a shorted metal-ferroelectric-metal structure of Pca2_1 ZrO2(001) with Ti-terminated TiN(111) as top and bottom electrodes (8 cation planes thick, rock-salt TiN strained to fit the film, abrupt single-domain model, polarization counted from cubic fluorite, with 1/2 F added for each outermost cation at its top interface, polarized away from the top interface, at the interface that the polarization points toward) was studied in r2SCAN+rVV10 (remark: not checked against measurements; the film reconstructed here), where its interfacial O–Ti contact density (O in the film, Ti in the electrode) equals 22.5 per nm², its minimum O(film)–Ti(electrode) interatomic distance d_min equals 2.01 Å, its average O–Ti contact length (O in the film, Ti in the electrode) equals 2.15 Å, its interfacial Zr–Ti contact density (Zr in the film, Ti in the electrode) equals 23.8 per nm², its minimum Zr(film)–Ti(electrode) interatomic distance d_min equals 2.74 Å and its average Zr–Ti contact length (Zr in the film, Ti in the electrode) equals 3.24 Å.